compound; space group; case; method; result
TiMo2Co; Imm2; FM configuration; PBEsol; "density of states within about 0.4 eV of the Fermi level 1.026 states/eV per atom; spin polarisation near the Fermi level -6.35 %; largest spin moment on one atom 1.029 μB"
Ta2V2Cr7WMo4; I-42m; -; PBEsol; density of states within about 0.4 eV of the Fermi level 0.621 states/eV per atom
Ca2CoPt3; C2/m; -; LDA; "density of states within about 0.4 eV of the Fermi level 0.826 states/eV per atom; largest spin moment on one atom 1.032 μB"
CeAs5; P21/m; at 3 GPa; PBEsol; "density of states within about 0.4 eV of the Fermi level 1.561 states/eV per atom; largest spin moment on one atom 0.271 μB"